Q: What does DD-PBE0 on HSE06 geometries give for a N vacancy in GaN (charge +2, spin 1/2, about C3v symmetry, nucleus: Ga with 4 N at 1.93 to 1.98 Å, 3.05 Å from the atom with the most spin, mean of 6 alike) (remark: this charge is never the stable one; rough, as it's sensitive to the k-mesh; the isotropic part lacks core polarization)?
A: The A_iso(⁶⁹Ga) is 21.7 MHz and the axial hyperfine coupling constant b of ⁶⁹Ga (with A∥ = a + 2b) is 1.44 MHz.